DFT results

[r²SCAN+rVV10 with HSE06 band edges] I-42d AgInS2(110) on Fm-3m KH(110): valence band offset (film relative to the substrate) = 1.44 eV, conduction band offset (film relative to the substrate) = -1.62 eV
[r2SCAN meta-GGA] HfW2 on diamond(001): interfacial energy γ = 3.84 J/m^2
[r²SCAN with HSE06 band edges] RuB2 on AlGaN2(0001) (remark: this method failed its lab check): electron Schottky barrier = 1.69 eV, hole Schottky barrier = 2.50 eV
[r2SCAN meta-GGA] ZnO(0001) with a NiGe overlayer: interfacial energy γ = 1.44 J/m^2
[r²SCAN+rVV10] orthorhombic perovskite SrNbO3(010) on an orthorhombic Bi2O2S(110) substrate (remark: this method failed a lab check: work of separation): W_sep = 1.66 J/m^2
[r²SCAN with HSE06 band edges] NbRh on Ge(110) (remark: this method failed its lab check): electron Schottky barrier = 0.54 eV, hole Schottky barrier = 0.11 eV
[r²SCAN+rVV10] R-3m LiCoO2(10-14) on P3m1 CuScS2(11-20): W_sep = 0.95 J/m^2, shortest distance across the interface = 2.06 Å, interface dipole = -0.91 eV
[r²SCAN+rVV10 with HSE06 band edges] Mo0.75W0.25Se2 on MoTe2: conduction band offset (top layer relative to the bottom layer) = -0.028 eV
[r²SCAN+rVV10] cubic Ag2MoO4(111) on a rhombohedral Al4C3(0001) substrate: W_sep = 1.40 J/m^2, shortest distance across the interface = 1.92 Å, interface dipole = 0.14 eV
[r²SCAN+rVV10 with HSE06 band edges] trigonal SrMg2N2(0001)/tetragonal AlGaAs2(100) [zincblende (110)] heterojunction: valence band offset (film relative to the substrate) = -0.12 eV, conduction band offset (film relative to the substrate) = 1.07 eV
[r²SCAN+rVV10 with HSE06 band edges] rhombohedral TlErS2(0001)/orthorhombic Ba2ZnSb2(110) heterojunction (remark: 4f levels left out): valence band offset (film relative to the substrate) = -1.11 eV, conduction band offset (film relative to the substrate) = 0.08 eV
[r²SCAN+rVV10 with HSE06 band edges] Ia-3 AgSbF6(110) on Fm-3m MgSe(100): valence band offset (film relative to the substrate) = -2.20 eV, conduction band offset (film relative to the substrate) = -1.40 eV
[r²SCAN+rVV10] trigonal Sc2C(0001) on an orthorhombic GeS(100) substrate (remark: this method failed a lab check: work of separation): W_sep = 2.78 J/m^2
[r2SCAN meta-GGA] AlN(000-1) with a LaPd3 overlayer: interfacial energy γ = 1.70 J/m^2
[r²SCAN+rVV10] Cr(110)/Ti5Si3(10−10) interface: W_sep = 4.64 J/m^2, work of adhesion (capped at twice the metal surface energy) = 4.64 J/m^2, equilibrium contact angle = 61 °, interface spacing = 1.88 Å
[r2SCAN meta-GGA] GaAs(001) with a ZrPt3 overlayer: interfacial energy γ = 0.60 J/m^2
[r²SCAN with HSE06 band edges] SiGe(110) with a VNi2Ga overlayer (remark: this method failed its lab check): electron Schottky barrier = 0.52 eV, hole Schottky barrier = 0.51 eV
[r²SCAN+rVV10] cubic ZnS(110) on a tetragonal Ga2AsP(112) [zincblende (110)] substrate, lattice match 2: W_sep = 1.52 J/m^2, minimum film–substrate interatomic distance = 2.34 Å, interface dipole = -0.03 eV
[r²SCAN+rVV10 with HSE06 band edges] SiO2(101) [P4_32_12]/orthorhombic BaSiN2(010) heterojunction: valence band offset (film relative to the substrate) = -3.65 eV, conduction band offset (film relative to the substrate) = -0.19 eV
[r²SCAN+rVV10 with HSE06 band edges] cubic InSb(111)A/hexagonal MoS2(0001) heterojunction: valence band offset (film relative to the substrate) = 1.05 eV, conduction band offset (film relative to the substrate) = -0.31 eV
[r²SCAN+rVV10 with HSE06 band edges] 3C-Ag(111) contact to orthorhombic K2Se3(110) (remark: this method failed a lab check: a barrier's change between two metals on one substrate): electron Schottky barrier = 0.36 eV, hole Schottky barrier = 1.13 eV
[r²SCAN+rVV10] tetragonal ZnSiAs2(100) on a cubic AlAs(100) substrate, lattice match 2: minimum film–substrate interatomic distance = 2.41 Å
[r²SCAN with hybrid band edges] amorphous Si0.7Sn0.3O2 on GaN (remark: a learned potential made the glass): valence band offset (semiconductor relative to the insulator) = 2.644 eV
[r²SCAN with HSE06 band edges] AlGaAs2(110) with a TiAl overlayer (remark: this method failed a lab check: a barrier's change between two contacts on one III–V crystal; this method failed a lab check: a barrier's change between two nitrides or other such compounds on Si or Ge): electron Schottky barrier = 0.58 eV, hole Schottky barrier = 1.15 eV
[r²SCAN+rVV10] V(110)/baddeleyite-structured ZrO2(−111) interface (remark: this method failed a lab check: a work of adhesion's change between two substrates): W_sep = 2.62 J/m^2, work of adhesion (capped at twice the metal surface energy) = 2.62 J/m^2, equilibrium contact angle = 96 °
[r²SCAN+rVV10 with HSE06 band edges] orthorhombic YFeO3(001)/rhombohedral BiFeO3(11-20) heterojunction: valence band offset (film relative to the substrate) = 0.01 eV, conduction band offset (film relative to the substrate) = 0.26 eV
[r2SCAN meta-GGA] Si0.6Hf0.4O1.71N0.19/4H-SiC heterojunction (remark: a learned potential made the glass): volumetric mass density of the gate dielectric = 4.622 g/cm^3, electronic dielectric constant of the gate insulator = 2.876
[r2SCAN meta-GGA] SiGe(001) with a PdAs2 overlayer: interfacial energy γ = 0.80 J/m^2
[r²SCAN+rVV10 with HSE06 band edges] TiSi2(001) [Fddd] contact to cubic HfO2(111) (remark: this method failed a lab check: a barrier's change between two metals on one substrate): electron Schottky barrier = 1.54 eV, hole Schottky barrier = 3.89 eV
[r²SCAN+rVV10] Fddd TiGe2(111) on Fm-3m Pd(111): W_sep = 3.37 J/m^2, shortest distance across the interface = 2.32 Å, contact potential V_c = -0.86 eV
[r2SCAN meta-GGA] Ti3SiC2 on ZnO(000-1): interfacial energy γ = -4.56 J/m^2
[r²SCAN+rVV10 with HSE06 band edges] Pt(111)/Al2SiO5(101) interface: electron Schottky barrier = 3.53 eV